Computed values

monoclinic IrGeTe4 (space group #10), in the unit cell of IrSnTe4
functional: r2SCAN+rVV10
average nearest-neighbor distance: 2.711 Å
Ge-site bond length averaged over the 6 nearest neighbours: 2.889 Å

tetragonal TiZr3O8 (space group #115), in the unit cell of HfZr3O8
functional: GGA-PBEsol
average nearest-neighbor distance: 2.041 Å
Ti-site bond length averaged over the 4 nearest neighbours: 1.999 Å

WC-type NbN, [0001]–[11-20] shear strain: +1.5%
functional: r²SCAN
average nearest-neighbor distance: 2.216 Å
shortest bond length from N to its first coordination sphere: 2.216 Å
maximum first-shell N–neighbour separation r_max: 2.245 Å

Heusler TaCo2Al, (001) in-plane biaxial strain of +1%, no out-of-plane cell relaxation
functional: GGA-PBEsol
average nearest-neighbor distance: 2.572 Å
shortest bond length from Co to its first coordination sphere: 2.572 Å
maximum first-shell Co–neighbour separation r_max: 2.572 Å

trigonal ScNb3C2P2 (space group #156), +1% [1-100] uniaxial strain, lateral dimensions fixed
functional: r²SCAN
average nearest-neighbor distance: 2.330 Å
shortest bond length from Nb to its first coordination sphere: 2.234 Å
maximum first-shell Nb–neighbour separation r_max: 2.269 Å

monoclinic Rb2Pb3Te5 (space group #12), in the unit cell of Rb2Ge3Te5
functional: r²SCAN
average nearest-neighbor distance: 3.052 Å
first-shell ⟨d⟩ at the Pb site: 3.025 Å

tetragonal ScAg2O4 (space group #88), +1.5% [001] uniaxial strain, lateral dimensions fixed
functional: r²SCAN
average nearest-neighbor distance: 2.087 Å
shortest bond length from O to its first coordination sphere: 2.066 Å
maximum first-shell O–neighbour separation r_max: 2.374 Å

LuCu2Si (space group Cmcm), +2% biaxial strain in the (100) plane, other dimensions held
functional: r²SCAN
average nearest-neighbor distance: 2.556 Å
shortest bond length from Lu to its first coordination sphere: 2.858 Å
maximum first-shell Lu–neighbour separation r_max: 3.161 Å

tetragonal Li4OBr2 (space group #139), (110) in-plane biaxial strain of +2%, no out-of-plane cell relaxation
functional: HSE
average nearest-neighbor distance: 2.159 Å
shortest bond length from Li to its first coordination sphere: 1.878 Å
maximum first-shell Li–neighbour separation r_max: 1.971 Å

Nb3Ni2 (space group P63/mmc), +2.25% shear strain between [11-20] and [0001]
functional: r²SCAN
average nearest-neighbor distance: 2.476 Å
shortest bond length from Ni to its first coordination sphere: 2.457 Å
maximum first-shell Ni–neighbour separation r_max: 2.541 Å

tetragonal Fe2NiAl3 (space group #123), in the unit cell of Fe2IrAl3
functional: r²SCAN
average nearest-neighbor distance: 2.500 Å
Ni-site bond length averaged over the 14 nearest neighbours: 2.681 Å

cubic N (space group #205)
functional: r2SCAN+D3(BJ)
remark: doubtful
average nearest-neighbor distance: 1.106 Å